According to rev-vdW-DF2//r²SCAN+rVV10, the reaction O-H* + Si(nPr)(OMe)3 → O-Si(nPr)(OMe)2* + MeOH (Si(nPr)(OMe)3 = trimethoxy(propyl)silane) on amorphous Ta2O5 with 4.7 OH per nm² (1.27 nm² cell) (remark: not checked against measurements; one patch of a glass that a learned potential made; other bonds change too; the slab has a lower form) has a ΔE_rxn (separated reactants → adsorbed products) of -1.76 eV, a reaction energy between isolated reactants and isolated products of -1.04 eV and a gaseous product desorption energy of 0.72 eV. At the optB88-vdW//rev-vdW-DF2 level, the reaction Al(N(CH3)2)2(EtCp)* → Al(N(CH3)2)(EtCp)* + N(CH3)2* on Al/Ni-terminated NiAl(110) (remark: this method puts whole depositions too far uphill) shows a ΔEr (each adsorbed species calculated separately) of 0.20 eV. According to HSE06-D3(BJ)//r²SCAN+rVV10, the reaction [C6H5O]* + MoO2Cl2 → Cl* + [C6H5O]MoO2Cl at a full inhibitor layer of phenol (bound by phenol + OH* → C6H5O* + H2O; 3.6 per nm²) on amorphous Al2O3 with 7.2 OH per nm² (1.11 nm² cell) (remark: not checked against measurements; one patch of a glass that a learned potential made; the slab has a lower form) has a reaction energy between isolated reactants and isolated products of 0.64 eV. According to rev-vdW-DF2, the elementary step Rh(CH2CHCH)(CO)2* → Rh(CO)2* + CH2CHCH* on Rh(111) at an O precoverage of 9.9 nm⁻² (A = 1.01 nm²) (remark: this method puts whole depositions too far uphill; the layer rearranges into a higher form than its reference, and a lower one may exist; the search may have missed a lower arrangement of the layer) has a ΔEr (each adsorbed species calculated separately) of -0.08 eV.